GGA-PBEsol predicts that triclinic Zn3SnHg2S6 [No. 1] (-3.6% uniaxial deformation along [100]) has an energy relative to the unstrained cell of 4.289 meV/atom and a uniaxial stress, positive in tension of -1.586 GPa.

GGA-PBEsol gives rhombohedral PtZr3S6Se2 [No. 166] (remark: without LO-TO splitting) a highest zone-center phonon of 311 cm-1.

optB88-vdW predicts that orthorhombic Zn3Hg2S4Te [No. 44] ((001) in-plane biaxial strain of -1.6%) has a density of states within about 0.2 eV of the Fermi level of 0.032 states/eV per atom.

PET-OMat-S (machine-learned potential) gives monoclinic CoCu7 [No. 10] a shear modulus (Hill average) of 54.77 GPa, a Young's modulus (Hill average) of 146.4 GPa, a Poisson's ratio (Hill average) of 0.336, a longitudinal speed of sound in a polycrystal of 4.978 km/s, a transverse speed of sound in a polycrystal of 2.472 km/s and an elastic Debye temperature of 364.2 K.